Computed values

compound  space group  functional  result
Ni5AgZn6  Cmmm  DFT-r2SCAN  mean Bader charge on nickel atoms -0.23 e; mean Bader charge on silver atoms -0.31 e; mean Bader charge on zinc atoms 0.24 e
Hf6NiTe2  P-62m, hexagonal  DFT-r2SCAN  mean Bader charge on hafnium atoms 0.91 e; mean Bader charge on nickel atoms -2.01 e; mean Bader charge on tellurium atoms -1.74 e
C16H11NOS  Cc  r²SCAN+rVV10  mean Bader charge on carbon atoms 0.10 e; mean Bader charge on hydrogen atoms 0.07 e; mean Bader charge on oxygen atoms -1.18 e; mean Bader charge on nitrogen atoms -1.29 e; mean Bader charge on sulfur atoms 0.17 e
LaNi2Al  P63/mmc, hexagonal  DFT-r2SCAN  mean Bader charge on lanthanum atoms 1.38 e; mean Bader charge on nickel atoms -1.37 e; mean Bader charge on aluminum atoms 1.35 e
C8H10BaN2O7  C2/c, monoclinic  r²SCAN+rVV10  mean Bader charge on barium atoms 1.72 e; mean Bader charge on carbon atoms 0.99 e; mean Bader charge on oxygen atoms -1.28 e; mean Bader charge on nitrogen atoms -1.31 e; mean Bader charge on hydrogen atoms 0.19 e
K2Hg3Ta2S8  C2, monoclinic  r²SCAN+rVV10  mean Bader charge on potassium atoms 0.85 e; mean Bader charge on mercury atoms 0.42 e; mean Bader charge on tantalum atoms 2.07 e; mean Bader charge on sulfur atoms -0.89 e
Y3PdZn3Ge2  P-62m  DFT-r2SCAN  mean Bader charge on yttrium atoms 1.64 e; mean Bader charge on palladium atoms -1.36 e; mean Bader charge on zinc atoms -0.11 e; mean Bader charge on germanium atoms -1.62 e
RbDy(SO4)2  Pnna, orthorhombic  DFT-r2SCAN  mean Bader charge on rubidium atoms 0.92 e; mean Bader charge on dysprosium atoms 2.34 e; mean Bader charge on sulfur atoms 4.08 e; mean Bader charge on oxygen atoms -1.43 e